First-principles data

| Compound | Space group | Theory | Result |
|---|---|---|---|
| As2CdMgP2Sn2 | No. 1 | HSE06 | mean distance from Cd to its 4 nearest neighbours 2.624 Å |
| Cd2HgMgSSe3 | No. 6 | HSE06 | mean distance from Cd to its 4 nearest neighbours 2.630 Å; mean distance from Mg to its 4 nearest neighbours 2.563 Å |
| CdHg3SSeTe2 | Amm2 | r2SCAN | mean distance from Cd to its 4 nearest neighbours 2.719 Å |
| ordered Cd0.75Zn0.25Se | No. 8 | HSE06 | mean distance from Cd to its 4 nearest neighbours 2.649 Å |
| CdPbSe2Te2Zn2 | No. 8 | PBEsol | mean distance from Cd to its 4 nearest neighbours 2.807 Å; mean distance from Zn to its 4 nearest neighbours 2.581 Å |
| Cd2MgTe4Zn | No. 38 | r2SCAN | mean distance from Cd to its 4 nearest neighbours 2.832 Å |
| MgCdHgZnO4 | Cm | r2SCAN | mean distance from Cd to its 4 nearest neighbours 2.198 Å; mean distance from Hg to its 4 nearest neighbours 2.262 Å |
| Zn4Cd2Te5Se | Cm | HSE06 | mean distance from Cd to its 4 nearest neighbours 2.774 Å; mean distance from Zn to its 4 nearest neighbours 2.654 Å |
| MgZn2Cd2Te5 | P1 | PBEsol | mean distance from Cd to its 4 nearest neighbours 2.806 Å |
| BeCd3Te4 | No. 8 | r2SCAN | mean distance from Cd to its 4 nearest neighbours 2.819 Å; mean distance from Be to its 4 nearest neighbours 2.551 Å |
| CdHgSe3Zn | No. 9 | r2SCAN | mean distance from Cd to its 4 nearest neighbours 2.649 Å; mean distance from Hg to its 4 nearest neighbours 2.671 Å |
| Cd5SSeTe3 | No. 8 | r2SCAN | mean distance from Cd to its 4 nearest neighbours 2.746 Å |
| Cd3HgSSeTe2 | No. 38 | r2SCAN | mean distance from Cd to its 4 nearest neighbours 2.726 Å |
| CdHfO4Zn | No. 38 | r2SCAN | mean distance from Cd to its 4 nearest neighbours 2.149 Å |
| Cd2SSe2TeZn2 | No. 1 | PBEsol | mean distance from Cd to its 4 nearest neighbours 2.649 Å |
| Cd2Hg2S2SeTe | No. 6 | r2SCAN | mean distance from Cd to its 4 nearest neighbours 2.646 Å |